DFT results

Cu (No. 225), aluminum as a solute on the (111) face, unreconstructed stepped (332) surface with 11.7 Å wide terraces separated by close-packed, {111}-microfaceted B steps, one Al every 7.6 Å along the step direction
functional: r²SCAN+rVV10 on rescaled PBEsol geometries
remark: not checked against measurements; sensitive to the k-mesh; the binding is too near zero to tell its sign
step-edge binding energy Eb (most favourable terrace site to most favourable step site, positive for attraction to the step): -0.05 eV
change in step formation energy per unit length when Al moves from a terrace site to a step site: 6 meV/Å
log10 of the step-to-terrace site occupancy ratio (most stable site of each, dilute Boltzmann estimate at 25 °C): -0.8
log10 of the step-to-terrace site occupancy ratio (most stable site of each, dilute Boltzmann estimate at 200 °C): -0.5
log10 of the step-to-terrace site occupancy ratio (most stable site of each, dilute Boltzmann estimate at 400 °C): -0.4

Mo (No. 229), aluminum as a solute on the (110) face, unreconstructed vicinal (5 4 -1) surface, steps along [1-11], terrace width 11.5 Å, one Al atom per 8.1 Å of step length
functional: GGA-PBEsol
remark: not checked against measurements
step-edge binding energy Eb (most favourable terrace site to most favourable step site, positive for attraction to the step): 0.09 eV
change in step formation energy per unit length when Al moves from a terrace site to a step site: -11 meV/Å
log10 of the step-to-terrace site occupancy ratio (most stable site of each, dilute Boltzmann estimate at 25 °C): 1.5
log10 of the step-to-terrace site occupancy ratio (most stable site of each, dilute Boltzmann estimate at 200 °C): 0.9
log10 of the step-to-terrace site occupancy ratio (most stable site of each, dilute Boltzmann estimate at 400 °C): 0.7

Ru (No. 194), silicon as a solute on the (0001) face, (01-19) vicinal surface, no reconstruction, A/B step alternation, avg. terrace width 10.5 Å, B step (close-packed edge, triangular microfacet), 1 Si per 8.1 Å of step length
functional: RPBE on rescaled PBEsol geometries
remark: not checked against measurements
step-edge binding energy Eb (most favourable terrace site to most favourable step site, positive for attraction to the step): 0.30 eV
change in step formation energy per unit length when Si moves from a terrace site to a step site: -36 meV/Å
log10 of the step-to-terrace site occupancy ratio (most stable site of each, dilute Boltzmann estimate at 25 °C): 5.0
log10 of the step-to-terrace site occupancy ratio (most stable site of each, dilute Boltzmann estimate at 200 °C): 3.2
log10 of the step-to-terrace site occupancy ratio (most stable site of each, dilute Boltzmann estimate at 400 °C): 2.2